Relaxed structures from a DFT study of Ru(cymene)(chd) adsorbed on Ru(10-15) precovered with 0.6 cymene per nm²

They can include metastable forms and reference structures, such as a clean host or a free molecule. Learned potentials proposed many of the starting structures, and made any amorphous part.

A slab (C26H36Ru101), relaxed in rev-vdW-DF2 with the first 50 atoms held:
163
Lattice="14.2115 0 0 -6.4626 11.9131 0 0 0 25" pbc="T T F"
Ru 7.378 0.919 6
Ru 6.086 3.301 6
Ru 4.793 5.684 6
Ru 3.501 8.067 6
Ru 2.208 10.449 6
Ru 0.273 0.148 6.134
Ru -1.02 2.53 6.134
Ru -2.312 4.913 6.134
Ru -3.605 7.296 6.134
Ru -4.897 9.678 6.134
Ru 4.793 1.058 6.803
Ru 3.501 3.441 6.803
Ru 2.208 5.824 6.803
Ru 0.916 8.206 6.803
Ru -0.377 10.589 6.803
Ru 11.899 0.287 6.937
Ru 10.607 2.67 6.937
Ru 9.314 5.053 6.937
Ru 8.022 7.435 6.937
Ru 6.729 9.818 6.937
Ru 2.208 1.198 7.607
Ru 0.916 3.581 7.607
Ru -0.377 5.963 7.607
Ru -1.669 8.346 7.607
Ru -2.962 10.729 7.607
Ru 9.314 0.427 7.741
Ru 8.022 2.81 7.741
Ru 6.729 5.192 7.741
Ru 5.437 7.575 7.741
Ru 4.144 9.957 7.741
Ru -0.377 1.338 8.411
Ru -1.669 3.72 8.411
Ru -2.962 6.103 8.411
Ru -4.254 8.485 8.411
Ru -5.547 10.868 8.411
Ru 6.729 0.567 8.544
Ru 5.437 2.949 8.544
Ru 4.144 5.332 8.544
Ru 2.852 7.714 8.544
Ru 1.559 10.097 8.544
Ru 11.25 1.477 9.214
Ru 9.957 3.86 9.214
Ru 8.665 6.242 9.214
Ru 7.372 8.625 9.214
Ru 6.08 11.008 9.214
Ru 4.144 0.706 9.348
Ru 2.852 3.089 9.348
Ru 1.559 5.471 9.348
Ru 0.267 7.854 9.348
Ru -1.026 10.237 9.348
Ru 8.674 1.624 10
Ru 7.38 4.005 10
Ru 6.082 6.382 10.017
Ru 4.789 8.766 10.023
Ru 3.503 11.145 10.01
Ru 1.564 0.849 10.143
Ru 0.278 3.229 10.134
Ru -1.02 5.611 10.116
Ru -2.301 7.986 10.118
Ru -3.606 10.389 10.137
Ru 6.083 1.76 10.785
Ru 4.788 4.14 10.789
Ru 3.5 6.539 10.796
Ru 2.213 8.908 10.783
Ru 0.908 11.291 10.793
Ru 10.595 5.73 10.948
Ru 9.303 8.132 10.915
Ru 8 10.521 10.915
Ru 13.176 0.986 10.969
Ru 11.891 3.366 10.956
Ru 3.482 1.888 11.643
Ru 2.182 4.263 11.634
Ru 0.877 6.641 11.62
Ru -0.424 9.045 11.626
Ru -1.679 11.423 11.632
Ru 10.582 1.109 11.71
Ru 9.289 3.507 11.712
Ru 7.994 5.875 11.731
Ru 6.703 8.229 11.765
Ru 5.407 10.684 11.766
Ru 0.892 2.061 12.335
Ru -0.375 4.418 12.317
Ru -1.714 6.794 12.322
Ru -2.949 9.13 12.324
Ru -4.27 11.554 12.411
Ru 7.977 1.245 12.467
Ru 6.687 3.637 12.46
Ru 5.403 5.976 12.48
Ru 2.77 10.804 12.463
Ru 4.112 8.454 12.607
Ru 9.987 6.945 13.058
Ru 8.711 9.243 13.092
Ru 5.507 1.437 13.221
Ru 12.547 2.209 13.166
Ru 4.197 3.789 13.22
Ru 11.278 4.61 13.171
Ru 1.496 8.559 13.212
Ru 0.303 10.962 13.232
Ru 7.38 11.702 13.177
Ru 2.875 6.136 13.257
Ru 6.314 9.518 13.948
H 8.81 1.773 14.351
C -3.93 9.918 14.641
C -3.793 11.372 14.616
H 3.78 2.034 14.736
C 3.134 8.121 14.745
H -2.977 9.356 14.672
H -2.769 11.742 14.71
H 5.586 6.448 14.814
H 3.619 10.217 14.804
C 4.079 9.223 14.868
H 0.848 4.517 14.958
H 2.072 8.488 15.038
C 1.596 0.25 15.108
C 11.63 2.083 15.217
H 1.349 2.391 15.176
H 7.737 3.832 15.167
C 10.46 4.243 15.249
C 3.465 6.772 15.207
C 9.127 9.275 15.202
C -1.322 2.78 15.251
C 10.404 2.821 15.262
C -1.283 4.211 15.286
C -2.495 4.936 15.324
H -0.064 5.997 15.331
H 10.078 7.334 15.328
C -6.16 11.555 15.29
C 9.085 2.116 15.404
H 9.549 4.808 15.44
H 11.62 1.026 15.48
C 7.932 10.08 15.466
H -0.441 2.25 15.589
C 0.012 4.923 15.554
H -2.462 5.992 15.594
C 1.883 1.612 15.749
C 4.899 6.585 15.684
C 5.245 9.103 15.718
H 9.871 0.113 15.842
C 3.351 2.022 15.768
H 8.349 7.337 15.803
C 9.279 7.92 15.842
H 13.79 0.208 15.881
H 7.011 2.413 15.927
C 7.937 3.008 15.872
H 2.699 6.315 15.855
H 8.164 0.349 16.235
C 9.15 0.838 16.243
H 3.452 3.041 16.175
H 4.986 5.658 16.273
H 5.408 9.992 16.35
H 3.969 1.346 16.382
H 7.404 9.786 16.383
C 5.399 7.798 16.482
H 0.274 4.803 16.622
H 6.444 7.643 16.798
H 8.139 3.43 16.871
H 9.604 8.002 16.898
C 1.395 1.625 17.215
H 9.424 1.063 17.287
H 0.316 1.457 17.328
H 4.804 7.878 17.415
H 1.633 2.597 17.675
H 1.917 0.842 17.788

A slab (C26H36Ru101), relaxed in rev-vdW-DF2 with the first 50 atoms held:
163
Lattice="14.2115 0 0 -6.4626 11.9131 0 0 0 25" pbc="T T F"
Ru 7.378 0.919 6
Ru 6.086 3.301 6
Ru 4.793 5.684 6
Ru 3.501 8.067 6
Ru 2.208 10.449 6
Ru 0.273 0.148 6.134
Ru -1.02 2.53 6.134
Ru -2.312 4.913 6.134
Ru -3.605 7.296 6.134
Ru -4.897 9.678 6.134
Ru 4.793 1.058 6.803
Ru 3.501 3.441 6.803
Ru 2.208 5.824 6.803
Ru 0.916 8.206 6.803
Ru -0.377 10.589 6.803
Ru 11.899 0.287 6.937
Ru 10.607 2.67 6.937
Ru 9.314 5.053 6.937
Ru 8.022 7.435 6.937
Ru 6.729 9.818 6.937
Ru 2.208 1.198 7.607
Ru 0.916 3.581 7.607
Ru -0.377 5.963 7.607
Ru -1.669 8.346 7.607
Ru -2.962 10.729 7.607
Ru 9.314 0.427 7.741
Ru 8.022 2.81 7.741
Ru 6.729 5.192 7.741
Ru 5.437 7.575 7.741
Ru 4.144 9.957 7.741
Ru -0.377 1.338 8.411
Ru -1.669 3.72 8.411
Ru -2.962 6.103 8.411
Ru -4.254 8.485 8.411
Ru -5.547 10.868 8.411
Ru 6.729 0.567 8.544
Ru 5.437 2.949 8.544
Ru 4.144 5.332 8.544
Ru 2.852 7.714 8.544
Ru 1.559 10.097 8.544
Ru 11.25 1.477 9.214
Ru 9.957 3.86 9.214
Ru 8.665 6.242 9.214
Ru 7.372 8.625 9.214
Ru 6.08 11.008 9.214
Ru 4.144 0.706 9.348
Ru 2.852 3.089 9.348
Ru 1.559 5.471 9.348
Ru 0.267 7.854 9.348
Ru -1.026 10.237 9.348
Ru 8.669 1.617 10.006
Ru 7.373 4.002 9.996
Ru 6.08 6.393 10.011
Ru 4.78 8.762 10.009
Ru 3.491 11.144 10.019
Ru 1.577 0.844 10.125
Ru 0.279 3.24 10.12
Ru -1.027 5.616 10.119
Ru -2.307 7.985 10.137
Ru -3.607 10.369 10.127
Ru 6.079 1.762 10.792
Ru 4.789 4.14 10.791
Ru 3.508 6.547 10.817
Ru 2.215 8.905 10.772
Ru 0.903 11.29 10.793
Ru 13.177 0.986 10.924
Ru 11.871 3.363 10.946
Ru 10.605 5.743 10.943
Ru 9.309 8.108 10.942
Ru 8.018 10.518 10.915
Ru 3.485 1.885 11.646
Ru 2.188 4.286 11.643
Ru 0.895 6.628 11.618
Ru -0.419 9.04 11.624
Ru -1.707 11.421 11.641
Ru 10.574 1.113 11.719
Ru 9.281 3.479 11.71
Ru 7.982 5.883 11.698
Ru 5.378 10.667 11.739
Ru 6.716 8.233 11.771
Ru 0.895 2.083 12.31
Ru -0.406 4.386 12.321
Ru -1.665 6.801 12.338
Ru -2.951 9.133 12.339
Ru -4.302 11.598 12.399
Ru 7.966 1.258 12.46
Ru 6.671 3.619 12.464
Ru 5.394 5.976 12.482
Ru 2.779 10.771 12.516
Ru 4.17 8.431 12.739
Ru 12.628 2.206 13.06
Ru 8.673 9.27 13.094
Ru 7.309 11.745 13.078
Ru 5.495 1.432 13.231
Ru 4.184 3.802 13.226
Ru 11.302 4.526 13.203
Ru 9.965 6.9 13.161
Ru 2.89 6.146 13.262
Ru 1.415 8.495 13.279
Ru 0.252 10.984 13.258
Ru 6.304 9.634 13.915
H 3.573 0.363 14.549
H 8.365 4.275 14.484
C -3.906 11.846 14.53
H -2.977 9.859 14.617
C -3.937 10.41 14.624
H 13.775 0.646 14.748
C 4.172 9.556 14.68
C 3.131 10.614 14.667
C 9.32 4.733 14.751
H 10.899 0.419 14.871
H 6.553 5.539 14.865
C 3.86 8.159 14.931
C 1.774 10.122 14.967
C 10.379 3.841 15.073
C -2.412 5.779 15.135
C 9.33 6.134 15.133
C -5.084 9.729 15.145
H 9.181 0.756 15.206
H 1.539 1.709 15.245
H 10.179 2.771 15.155
H 0.648 5.65 15.193
H -1.42 6.228 15.224
C -3.554 6.689 15.222
C 9.982 0.009 15.328
H 4.666 7.543 15.341
C 2.505 7.747 15.289
H 5.082 9.923 15.302
H 1.051 10.896 15.327
C 11.673 4.371 15.363
C 1.508 8.775 15.403
C 7.856 10.414 15.432
C 0.197 0.027 15.513
C 1.606 0.632 15.487
H 7.776 7.612 15.455
H -0.472 3.741 15.586
H 12.53 2.436 15.72
H 3.101 5.719 15.664
H -3.363 7.651 15.705
H 9.306 8.794 15.663
C 6.912 5.729 15.893
C 8.117 6.668 15.916
H 0.561 8.566 15.909
C -1.473 3.496 15.958
C 2.42 6.475 16.128
C 1.035 5.854 16.204
H 7.356 9.976 16.311
H 13.858 0.365 16.41
H 7.133 4.754 16.358
H 3.696 11.774 16.415
H 2.039 0.557 16.506
H 6.081 6.184 16.457
H 0.322 6.508 16.732
H 1.08 4.904 16.758
H -1.468 3.586 17.061
C 8.517 6.933 17.378
C 2.965 6.761 17.541
H 3.982 7.178 17.513
H 9.33 7.666 17.473
H 8.854 5.998 17.855
H 7.652 7.31 17.947
H 2.991 5.836 18.136
H 2.314 7.486 18.055

A slab (C26H36Ru101), relaxed in rev-vdW-DF2 with the first 50 atoms held:
163
Lattice="14.2115 0 0 -6.4626 11.9131 0 0 0 25" pbc="T T F"
Ru 7.378 0.919 6
Ru 6.086 3.301 6
Ru 4.793 5.684 6
Ru 3.501 8.067 6
Ru 2.208 10.449 6
Ru 0.273 0.148 6.134
Ru -1.02 2.53 6.134
Ru -2.312 4.913 6.134
Ru -3.605 7.296 6.134
Ru -4.897 9.678 6.134
Ru 4.793 1.058 6.803
Ru 3.501 3.441 6.803
Ru 2.208 5.824 6.803
Ru 0.916 8.206 6.803
Ru -0.377 10.589 6.803
Ru 11.899 0.287 6.937
Ru 10.607 2.67 6.937
Ru 9.314 5.053 6.937
Ru 8.022 7.435 6.937
Ru 6.729 9.818 6.937
Ru 2.208 1.198 7.607
Ru 0.916 3.581 7.607
Ru -0.377 5.963 7.607
Ru -1.669 8.346 7.607
Ru -2.962 10.729 7.607
Ru 9.314 0.427 7.741
Ru 8.022 2.81 7.741
Ru 6.729 5.192 7.741
Ru 5.437 7.575 7.741
Ru 4.144 9.957 7.741
Ru -0.377 1.338 8.411
Ru -1.669 3.72 8.411
Ru -2.962 6.103 8.411
Ru -4.254 8.485 8.411
Ru -5.547 10.868 8.411
Ru 6.729 0.567 8.544
Ru 5.437 2.949 8.544
Ru 4.144 5.332 8.544
Ru 2.852 7.714 8.544
Ru 1.559 10.097 8.544
Ru 11.25 1.477 9.214
Ru 9.957 3.86 9.214
Ru 8.665 6.242 9.214
Ru 7.372 8.625 9.214
Ru 6.08 11.008 9.214
Ru 4.144 0.706 9.348
Ru 2.852 3.089 9.348
Ru 1.559 5.471 9.348
Ru 0.267 7.854 9.348
Ru -1.026 10.237 9.348
Ru 8.692 1.633 10.013
Ru 7.394 4.004 10.014
Ru 6.078 6.376 10.018
Ru 4.783 8.767 10.005
Ru 3.508 11.165 10.025
Ru 1.567 0.843 10.135
Ru 0.273 3.235 10.119
Ru -1.022 5.608 10.112
Ru -2.299 7.993 10.122
Ru -3.611 10.38 10.12
Ru 6.072 1.756 10.781
Ru 4.783 4.14 10.805
Ru 3.51 6.529 10.782
Ru 2.223 8.89 10.806
Ru 0.9 11.28 10.781
Ru 10.585 5.745 10.933
Ru 9.31 8.128 10.919
Ru 8.001 10.527 10.918
Ru 13.174 0.976 10.97
Ru 11.873 3.366 10.955
Ru 3.483 1.879 11.65
Ru 2.193 4.27 11.617
Ru 0.876 6.658 11.617
Ru -0.402 9.029 11.639
Ru -1.71 11.411 11.642
Ru 7.993 5.904 11.712
Ru 6.703 8.217 11.745
Ru 9.252 3.509 11.844
Ru 5.388 10.679 11.768
Ru 10.559 1.103 11.871
Ru 0.887 2.063 12.337
Ru -0.386 4.421 12.324
Ru -1.711 6.778 12.339
Ru -2.942 9.128 12.32
Ru 7.95 1.221 12.45
Ru -4.308 11.555 12.397
Ru 6.677 3.646 12.48
Ru 5.406 5.991 12.486
Ru 2.792 10.758 12.453
Ru 4.103 8.405 12.644
Ru 12.607 2.257 13.112
Ru 11.329 4.621 13.114
Ru 10.013 6.955 13.08
Ru 8.691 9.245 13.104
Ru 5.439 1.416 13.236
Ru 4.168 3.76 13.228
Ru 1.54 8.538 13.228
Ru 0.248 10.929 13.229
Ru 7.39 11.739 13.2
Ru 2.872 6.115 13.275
Ru 6.23 9.437 13.874
C 8.785 3.234 14.015
C 10.141 1.161 14.156
C 8.778 1.765 14.318
H 7.808 3.713 14.321
H 1.289 3.002 14.354
H 10.197 0.103 14.473
C 9.903 4.017 14.611
C -4.358 11.57 14.632
C 11.285 1.929 14.729
H 5.61 6.153 14.735
H 2.998 0.263 14.835
C 3.564 8.66 14.828
H -3.142 9.762 14.793
C -4.179 10.131 14.772
C 11.105 3.344 15.033
H 2.976 9.582 14.976
C 0.811 0.219 15.072
C 2.784 7.432 15.102
H 1.233 11.187 15.07
H 2.731 2.377 15.218
H 9.617 4.922 15.165
C 1.667 2.649 15.34
C 3.484 6.19 15.331
H -3.919 7.495 15.321
C 9.013 9.256 15.266
H 11.915 1.367 15.438
H 6.908 1.725 15.361
C 4.931 8.805 15.429
C 7.496 11.229 15.424
H 1.776 7.543 15.538
C 7.959 1.413 15.582
C 4.968 6.268 15.647
C 7.691 9.799 15.566
H 8.573 7.194 15.779
C 9.4 7.918 15.844
C 0.829 1.508 15.893
H 2.924 5.43 15.889
C 1.473 11.848 15.945
H -0.215 1.859 15.958
H 1.613 3.525 16.007
H 4.984 9.748 16.015
H 6.662 11.661 15.989
H -1.245 3.685 16.116
H -2.362 5.061 16.132
C 11.904 3.962 16.161
H 5.258 5.425 16.297
C 5.323 7.605 16.293
H 2.456 11.502 16.308
H 7.17 9.325 16.401
H 6.393 7.612 16.547
H 8.342 3.293 16.664
H 0.726 11.638 16.724
C 8.417 2.207 16.821
H 9.698 8.005 16.907
H 9.464 1.969 17.072
H 11.5 3.628 17.137
H 2.34 0.8 17.308
C 1.301 1.167 17.321
H 4.772 7.678 17.253
H 7.794 1.947 17.691
H 0.672 0.389 17.779
H 1.267 2.062 17.962

A slab (C26H36Ru101), relaxed in rev-vdW-DF2 with the first 50 atoms held:
163
Lattice="14.2115 0 0 -6.4626 11.9131 0 0 0 25" pbc="T T F"
Ru 7.378 0.919 6
Ru 6.086 3.301 6
Ru 4.793 5.684 6
Ru 3.501 8.067 6
Ru 2.208 10.449 6
Ru 0.273 0.148 6.134
Ru -1.02 2.53 6.134
Ru -2.312 4.913 6.134
Ru -3.605 7.296 6.134
Ru -4.897 9.678 6.134
Ru 4.793 1.058 6.803
Ru 3.501 3.441 6.803
Ru 2.208 5.824 6.803
Ru 0.916 8.206 6.803
Ru -0.377 10.589 6.803
Ru 11.899 0.287 6.937
Ru 10.607 2.67 6.937
Ru 9.314 5.053 6.937
Ru 8.022 7.435 6.937
Ru 6.729 9.818 6.937
Ru 2.208 1.198 7.607
Ru 0.916 3.581 7.607
Ru -0.377 5.963 7.607
Ru -1.669 8.346 7.607
Ru -2.962 10.729 7.607
Ru 9.314 0.427 7.741
Ru 8.022 2.81 7.741
Ru 6.729 5.192 7.741
Ru 5.437 7.575 7.741
Ru 4.144 9.957 7.741
Ru -0.377 1.338 8.411
Ru -1.669 3.72 8.411
Ru -2.962 6.103 8.411
Ru -4.254 8.485 8.411
Ru -5.547 10.868 8.411
Ru 6.729 0.567 8.544
Ru 5.437 2.949 8.544
Ru 4.144 5.332 8.544
Ru 2.852 7.714 8.544
Ru 1.559 10.097 8.544
Ru 11.25 1.477 9.214
Ru 9.957 3.86 9.214
Ru 8.665 6.242 9.214
Ru 7.372 8.625 9.214
Ru 6.08 11.008 9.214
Ru 4.144 0.706 9.348
Ru 2.852 3.089 9.348
Ru 1.559 5.471 9.348
Ru 0.267 7.854 9.348
Ru -1.026 10.237 9.348
Ru 8.691 1.632 10.014
Ru 7.394 4.004 10.032
Ru 6.072 6.386 10.033
Ru 4.784 8.76 10.025
Ru 3.509 11.165 10.017
Ru 1.564 0.855 10.119
Ru 0.266 3.229 10.114
Ru -1.026 5.604 10.113
Ru -2.31 7.989 10.121
Ru -3.6 10.379 10.119
Ru 6.072 1.762 10.783
Ru 4.785 4.163 10.829
Ru 3.509 6.531 10.766
Ru 2.203 8.903 10.812
Ru 0.899 11.283 10.782
Ru 13.168 0.975 10.942
Ru 9.309 8.13 10.901
Ru 8.004 10.501 10.945
Ru 11.885 3.353 10.963
Ru 10.593 5.737 10.951
Ru 3.465 1.902 11.647
Ru 2.184 4.235 11.599
Ru 0.859 6.669 11.605
Ru -0.424 9.038 11.649
Ru -1.709 11.413 11.642
Ru 8.019 5.861 11.747
Ru 5.416 10.632 11.726
Ru 6.681 8.322 11.752
Ru 10.565 1.083 11.853
Ru 9.264 3.49 11.865
Ru 0.871 2.011 12.343
Ru -0.381 4.424 12.336
Ru -1.644 6.78 12.328
Ru -2.969 9.171 12.318
Ru -4.288 11.608 12.315
Ru 7.944 1.234 12.457
Ru 6.662 3.63 12.472
Ru 4.062 8.381 12.541
Ru 2.801 10.759 12.466
Ru 5.419 6.037 12.726
Ru 12.635 2.211 13.115
Ru 11.347 4.614 13.113
Ru 9.957 6.971 13.113
Ru 8.676 9.335 13.143
Ru 7.437 11.731 13.084
Ru 5.421 1.403 13.232
Ru 0.263 10.924 13.228
Ru 4.135 3.776 13.269
Ru 2.656 6.118 13.251
Ru 1.519 8.594 13.269
Ru 7.534 7.107 13.875
C 10.135 0.955 14.045
C 9.03 3.171 14.125
C 8.857 1.694 14.313
H 3.581 11.793 14.338
H 8.137 3.761 14.422
C 11.364 1.528 14.669
C 10.256 3.779 14.717
C 5.321 6.969 14.7
C 4.34 8.088 14.708
H -2.799 9.075 14.715
C -3.851 8.8 14.917
H 5.664 9.796 14.92
H 6.19 2.129 15.038
C 11.386 2.924 15.043
H 1.267 3.668 15.041
C 4.936 5.586 14.964
C 2.957 7.662 14.986
H -4.38 10.858 15.083
C 10.058 7.426 15.233
C -4.807 9.848 15.152
H 11.971 0.841 15.281
H 3.748 3.081 15.312
C 3.545 5.245 15.26
H 6.262 7.253 15.282
H 2.264 8.47 15.335
H 7.849 0.136 15.383
H 10.091 4.632 15.393
H 5.71 4.941 15.389
C 2.608 6.327 15.384
C 4.787 9.353 15.417
H 3.979 10.099 15.413
C 8.128 1.197 15.586
H -3.324 6.797 15.587
C 8.67 7.206 15.711
H 1.621 6.148 15.816
C 6.852 1.955 15.928
C 3.257 3.896 15.921
C 1.774 3.546 16.012
H 7.413 10.093 15.954
H -0.96 2.797 16.145
H -1.668 4.427 16.104
H 8.525 6.172 16.085
C 12.305 3.355 16.163
H 1.658 2.497 16.322
H 7.076 2.967 16.309
C 8.385 9.689 16.274
H 5.042 9.137 16.475
H 9.924 0.572 16.697
H 6.258 1.424 16.687
C 9.035 1.203 16.832
H 1.261 4.173 16.76
C 8.239 8.237 16.761
H 9.373 2.226 17.063
H 11.817 3.164 17.139
H 7.21 8.049 17.111
H -5.504 10.324 17.121
C 3.915 3.832 17.31
H 4.997 4.016 17.27
H 8.893 8.095 17.644
H 8.482 0.825 17.707
H 3.754 2.843 17.763
H 3.464 4.592 17.97

A slab (C26H36Ru101), relaxed in rev-vdW-DF2 with the first 50 atoms held:
163
Lattice="14.2115 0 0 -6.4626 11.9131 0 0 0 25" pbc="T T F"
Ru 7.378 0.919 6
Ru 6.086 3.301 6
Ru 4.793 5.684 6
Ru 3.501 8.067 6
Ru 2.208 10.449 6
Ru 0.273 0.148 6.134
Ru -1.02 2.53 6.134
Ru -2.312 4.913 6.134
Ru -3.605 7.296 6.134
Ru -4.897 9.678 6.134
Ru 4.793 1.058 6.803
Ru 3.501 3.441 6.803
Ru 2.208 5.824 6.803
Ru 0.916 8.206 6.803
Ru -0.377 10.589 6.803
Ru 11.899 0.287 6.937
Ru 10.607 2.67 6.937
Ru 9.314 5.053 6.937
Ru 8.022 7.435 6.937
Ru 6.729 9.818 6.937
Ru 2.208 1.198 7.607
Ru 0.916 3.581 7.607
Ru -0.377 5.963 7.607
Ru -1.669 8.346 7.607
Ru -2.962 10.729 7.607
Ru 9.314 0.427 7.741
Ru 8.022 2.81 7.741
Ru 6.729 5.192 7.741
Ru 5.437 7.575 7.741
Ru 4.144 9.957 7.741
Ru -0.377 1.338 8.411
Ru -1.669 3.72 8.411
Ru -2.962 6.103 8.411
Ru -4.254 8.485 8.411
Ru -5.547 10.868 8.411
Ru 6.729 0.567 8.544
Ru 5.437 2.949 8.544
Ru 4.144 5.332 8.544
Ru 2.852 7.714 8.544
Ru 1.559 10.097 8.544
Ru 11.25 1.477 9.214
Ru 9.957 3.86 9.214
Ru 8.665 6.242 9.214
Ru 7.372 8.625 9.214
Ru 6.08 11.008 9.214
Ru 4.144 0.706 9.348
Ru 2.852 3.089 9.348
Ru 1.559 5.471 9.348
Ru 0.267 7.854 9.348
Ru -1.026 10.237 9.348
Ru 8.665 1.619 10.026
Ru 7.379 4.004 10.011
Ru 6.085 6.39 10.018
Ru 4.783 8.76 10.005
Ru 3.502 11.155 10.024
Ru 1.566 0.844 10.128
Ru 0.278 3.234 10.119
Ru -1.022 5.614 10.109
Ru -2.301 7.995 10.12
Ru -3.606 10.383 10.133
Ru 6.077 1.759 10.784
Ru 4.788 4.145 10.781
Ru 3.508 6.535 10.765
Ru 2.209 8.903 10.799
Ru 0.908 11.295 10.779
Ru 13.175 0.976 10.936
Ru 11.878 3.364 10.944
Ru 10.587 5.738 10.94
Ru 9.289 8.14 10.944
Ru 8.021 10.522 10.915
Ru 3.458 1.866 11.65
Ru 2.184 4.267 11.629
Ru 0.862 6.646 11.607
Ru -0.405 9.028 11.638
Ru -1.703 11.401 11.625
Ru 10.583 1.117 11.729
Ru 9.295 3.503 11.704
Ru 7.995 5.878 11.735
Ru 6.737 8.208 11.742
Ru 5.37 10.7 11.729
Ru 0.867 2.076 12.327
Ru -0.418 4.399 12.331
Ru -1.722 6.768 12.334
Ru -2.937 9.137 12.312
Ru -4.254 11.544 12.355
Ru 7.968 1.266 12.543
Ru 6.674 3.67 12.457
Ru 5.385 5.971 12.477
Ru 2.797 10.799 12.472
Ru 4.101 8.363 12.651
Ru 12.597 2.217 13.087
Ru 11.294 4.581 13.109
Ru 10.022 6.955 13.076
Ru 7.385 11.744 13.139
Ru 4.15 3.804 13.203
Ru 8.682 9.3 13.178
Ru 5.367 1.47 13.286
Ru 2.786 6.086 13.253
Ru 1.584 8.534 13.264
Ru 0.273 10.904 13.31
Ru 6.078 9.516 13.824
H 10.006 3.305 14.431
H 7.693 4.388 14.528
H -3.577 11.246 14.733
C 8.332 1.183 14.802
H 9.408 1.342 14.839
C -4.619 10.895 14.792
H 5.657 6.809 14.902
C 4.163 8.413 14.864
C 7.482 2.292 15.035
C -5.655 11.9 14.992
H 1.139 1.021 15.132
C 2.686 8.488 15.118
H -2.77 8.849 15.147
C 1.406 11.737 15.079
C 1.995 7.212 15.151
H 4.556 9.421 15.192
C -4.829 9.527 15.197
C 5.588 0.689 15.332
C 6.077 2.047 15.261
C 8.04 3.684 15.327
H 4.514 11.854 15.283
C 9.564 3.751 15.357
H 9.887 4.804 15.439
C 2.761 5.991 15.363
H 0.918 7.197 15.375
H 2.179 11.037 15.396
C 0.048 11.482 15.432
C 7.251 11.523 15.444
H 12.878 1.58 15.465
C 8.023 9.139 15.453
H 2.162 5.108 15.629
C 4.929 7.278 15.596
H -3.947 7.588 15.585
H 5.472 2.845 15.693
C -3.704 8.664 15.699
C 6.974 10.113 15.688
H 4.586 0.537 15.751
H 7.862 8.123 15.824
H 2.319 9.284 15.776
C 12.846 0.667 16.114
H 0.239 9.425 16.127
H 9.985 3.201 16.215
H 4.58 5.232 16.23
C 4.023 6.18 16.171
H -1.409 10.083 16.185
C 11.386 0.251 16.259
C -0.349 10.331 16.321
H 5.528 7.708 16.421
H 6.241 9.865 16.463
H 10.786 1.087 16.646
C 7.505 4.233 16.662
H 6.417 4.372 16.659
H -3.524 8.845 16.776
H 7.962 5.215 16.861
H 4.807 11.33 16.971
H 3.736 6.447 17.209
H 0.259 1.424 17.379
H -0.208 10.613 17.382
C 13.44 1.057 17.477
H 7.764 3.559 17.494
H 12.836 1.848 17.949
H 13.45 0.186 18.152
